Simulation summary

Within r²SCAN, an O atom (bonded to 1 In and 3 Zn; 3.35 Å from the defect) at an O vacancy holding two H (charge +2; as one H on metal and a hydroxyl; the missing O was bonded to 2 In and 1 Zn; nearest metals In at 2.1 Å, In at 2.1 Å, Zn at 2.6 Å, Zn at 3.6 Å and Zn at 3.6 Å) in low-density a-InGaZnO4 model with ρ = 5.53 g·cm⁻³ (remark: not checked against measurements; a learned potential made the glass; without the cell's charged background, about 0.2 eV higher per unit of positive charge; with the core hole its sign may differ) is found to have an O 1s binding energy shift without final-state effects, relative to the O average in the defect-free film of 0.43 eV and an initial-state O 1s core-level binding energy shift relative to the same atom in the defect-free structure of 0.31 eV. Within r²SCAN, an O atom (bonded to 3 In; 2.67 Å from the defect) at an O vacancy (charge +2; the missing O was bonded to 4 In; nearest metals In at 2.3 Å, In at 2.5 Å, In at 2.5 Å, In at 2.6 Å and In at 3.1 Å) in glassy In2O3 (remark: not checked against measurements; a learned potential made the glass; without the cell's charged background, about 0.2 eV higher per unit of positive charge; with the core hole its sign may differ) is found to have an O 1s binding energy shift without final-state effects, relative to the O average in the defect-free film of 0.04 eV and an initial-state O 1s core-level binding energy shift relative to the same atom in the defect-free structure of 0.32 eV. An O atom (bonded to 2 Ga and 1 Zn; 2.91 Å from the defect) at interstitial H (charge -1; as a hydroxyl; nearest metals Zn at 2.5 Å, Zn at 2.5 Å, In at 2.6 Å, In at 2.9 Å and In at 3.0 Å) in amorphous mixed oxide of indium, gallium and zinc in the atomic proportions 4:2:3 was studied in r²SCAN (remark: not checked against measurements; a learned potential made the glass; it may ionize in a larger cell; metals trap two of the electrons, and in HSE06 such forms are almost never as stable as charge +1; without the cell's charged background, about 0.2 eV higher per unit of positive charge; with the core hole its sign may differ), where its O 1s binding energy shift without final-state effects, relative to the O average in the defect-free film equals 0.51 eV and its initial-state O 1s core-level binding energy shift relative to the same atom in the defect-free structure equals 0.07 eV. An O atom (bonded to 1 In and 3 Zn; 3.93 Å from the defect) at an O vacancy holding one H (charge -1; as H on metal; the missing O was bonded to 2 In and 1 Zn; nearest metals In at 1.6 Å, In at 2.1 Å, In at 2.2 Å, Zn at 2.6 Å and Zn at 3.1 Å) in amorphous mixed oxide of indium, gallium and zinc in the atomic proportions 3:1:1 was studied in r²SCAN (remark: not checked against measurements; a learned potential made the glass; it may ionize in a larger cell; metals trap two of the electrons, and in HSE06 such forms are almost never as stable as charge +1; without the cell's charged background, about 0.2 eV higher per unit of positive charge; with the core hole its sign may differ), where its O 1s binding energy shift without final-state effects, relative to the O average in the defect-free film equals -0.19 eV and its initial-state O 1s core-level binding energy shift relative to the same atom in the defect-free structure equals -0.04 eV.